- an extra In atom in amorphous Si3N4, charge +1, mean over cells: r²SCAN (remark: a learned potential made the glass; the guest binds to a flaw of the glass in some cells) Q$_{Bader}$(In) at the initial minimum of the migration path 0.90 e, net spin moment at the start of migration 0 μ_B, d$_{NN}$(In) in the initial state of migration 2.30 angstrom, strain energy of the glass in the initial state of migration 1.34 eV
- bare TiN(100), bis(ethylcyclopentadienyl)ruthenium adsorbed on a full inhibitor layer of hexafluoroacetylacetone (enol) (bound by Hhfac → C5HO2F6* + ½ H2; 2.8 per nm²), less one molecule per cell,, 1.78 nm² cell: r2SCAN+rVV10 (remark: not checked against measurements; its electronic state is in doubt) ΔE$_{ads}$ for the molecularly adsorbed state (negative = stable) -0.68 eV
- tetragonal (P42/nmc) ZrO$_2$ doped with 3.12 at.% Si (cation basis), zero external stress, random alloy modelled by one Zr$_{31}$SiO$_{64}$ SQS: HSE (remark: not checked against measurements) calculated band gap (counting any defect levels) 5.74 eV
- a-SiO$_2$ with OH coverage of 4.1 nm⁻², C atom (in a molecule with no bond to the surface; bonded to 3 H and C; one of 6 alike) of intact adsorbed SiH2(NHtBu)2, surface coverage 0.69 nm⁻²: PBEsol ΔSCF on r2SCAN+rVV10 geometries (remark: its lab check passed, but had no case like this; one small patch, and a learned potential made the glass; the surface is metastable, as it has a lower form) C 1s core ionization energy (relative to the vacuum level of the surface with no adsorbate, calibrated using one experimental peak) 289.88 eV
- clean (110) surface of molybdenum, reaction MoO2Cl2 → MoO2Cl2* (between the inhibitors) at a full inhibitor layer of butanoic acid (bound by nPrCOOH → C4H7O* + O* + ½ H2; 3.9 per nm²), 1.54 nm² supercell: rev-vdW-DF2//r2SCAN+rVV10 (remark: not checked against measurements; a lower path may exist; the inhibitors move aside, over an unknown barrier; the top may be a constrained point on the way into the layer) energy of the transition state with respect to the separated reactants -0.17 eV, reaction barrier from the adsorbed state 0.72 eV
- wurtzite GaN [P63mc], interstitial F, charge 0, spin 1/2, about Cs symmetry, nucleus: Ga with 4 N at 1.96 to 1.97 Å, 2.63 Å from the atom with the most spin: HSE (remark: this charge is never the stable one; the isotropic part lacks core polarization) isotropic hyperfine parameter a(⁶⁹Ga) -37.2 MHz, ⁶⁹Ga anisotropic hyperfine parameter b (A∥ = a + 2b) 1.02 MHz
- bare W(110), reaction MoCl5 → MoCl4* + Cl* at a full inhibitor layer of acetic acid (bound by AcOH → C2H3O2* + ½ H2; 7.4 per nm²), less one molecule per cell,, 1.48 nm² cell: rev-vdW-DF2//r2SCAN+rVV10 (remark: not checked against measurements; the inhibitors move aside, over an unknown barrier) energy of the transition state with respect to the separated reactants -0.29 eV, shift of the transition-state energy by the inhibitor, inhibited less uninhibited surface, each at its best site 5.85 eV
- CHNH2 adsorbed on Ru(0001): rev-vdW-DF2 (remark: this method missed its lab check) formation energy w.r.t. CH$_4$(g) + NH$_3$(g) + H$_2$(g) 0.44 eV
- Al(C$_2$H$_5$)F* → AlF* + C$_2$H$_5$* step on the Al-terminated (110) facet of γ-TiAl: RPBE//rev-vdW-DF2 (remark: this method puts whole depositions too far uphill) reaction energy at infinite separation of the adsorbed species 0.47 eV
- 2H-MoSe$_2$ (P63/mmc) substitutionally doped with phosphorus to 5.0×10²⁰ cm⁻³ (1.56% of the selenium sites), ordered uncharged dopants in a bulk layered crystal, r2SCAN+rVV10-optimized lattice of the undoped material, spin-orbit effects ignored: r2SCAN on r2SCAN+rVV10 geometries (remark: not checked against measurements; the sampled k-points may miss some valleys) energy difference between the valence band edge and the Fermi level (E$_v$ − E$_F$) 0.178 eV, conduction band minimum relative to the Fermi level 1.115 eV
- cassiterite (tin dioxide), Li interstitial migration, path: the lowest for long-range travel along one line, charge +1: r²SCAN (remark: not checked against measurements) lowest eigenvalue of the saddle-point elastic dipole tensor relative to the orientation-averaged ground state (positive for lattice expansion) -2.4 eV, middle principal value of the elastic dipole difference between the transition state and the orientational average of the ground state, positive for expansion -2.0 eV, highest principal value of the activation elastic dipole tensor (saddle point minus orientation-averaged ground state, positive for expansion) 1.3 eV
- antiparallel bilayer of HfS2 on H-MoTe2 sliding from AbA BaC to AbA CbA stacking, atomic planes listed from the bottom, A/B/C for anions, layers strained to share one in-plane unit cell: rev-vdW-DF2 (remark: not checked against measurements; rough, as the gap is nearly or fully closed; sensitive to the choice of valence shells) interlayer binding energy (in AbA CbA stacking) 21.49 meV/Å², sliding barrier (out of AbA CbA stacking) 23.20 meV per unit cell, sliding barrier per area (out of AbA CbA stacking) 2.105 meV/Å², energy barrier for sliding out of AbA BaC stacking 9.00 meV per unit cell, peak interlayer shear stress (out of AbA CbA stacking) 464 MPa